Q: What does DD-RSH-CAM give for Mn on Ce's site in ceria (CeO2) (Fm-3m)?
A: The closest manganese–oxygen distance, charge state +2 is 1.73 Å, the distance of the Mn atom from the lattice site, charge +2 is 0.62 Å, the closest manganese–oxygen distance, charge state 0 is 1.90 Å, the distance of the Mn atom from the lattice site, charge 0 is 0.78 Å, the closest manganese–oxygen distance, charge state -1 is 1.89 Å and the distance of the Mn atom from the lattice site, charge -1 is 0.92 Å.

Q: What does DFT-r2SCAN give for Mn on Al's site in MgAl2O4 spinel (Fd-3m)?
A: The closest manganese–oxygen distance, charge state +1 is 1.91 Å and the distance of the Mn atom from the lattice site, charge +1 is 0.00 Å.